ordered Hf0.5Zr0.5O2 (Pc, #7), La–vacancy defect pair (LaHf–VO), polar orthorhombic phase, Hf and Zr in alternate (001) planes, charge -2, spin 1/2, on the O site with 2 Hf and 1 Zr at a mean 2.11 Å, about C1 symmetry, nucleus: Hf with 6 O at 2.06 to 2.27 Å, 3.36 Å from the atom with the most spin by HSE06 (remark: hardly checked against measurements for such a metal; the isotropic part lacks core polarization) => principal ¹⁷⁷Hf hyperfine value (smallest in size) -20.0 MHz, principal ¹⁷⁷Hf hyperfine value (middle in size) -25.3 MHz, principal ¹⁷⁷Hf hyperfine value (largest in size) -29.0 MHz